Computed values

crystal & space group & system & functional & surface energy γ [J m⁻²] \\
\hline
Ni3P-type Ta3Ge(110) & - & - & DFT-r2SCAN & 2.20 \\
NaNbO3(001) & Pna21 & - & DFT-r2SCAN & 0.85 \\
AgBi24Te23Se24(010) & P1 & - & r2SCAN+rVV10 & 0.31 \\
ScWSi & P-62m & (20-21) surface & DFT-r2SCAN & 2.02 \\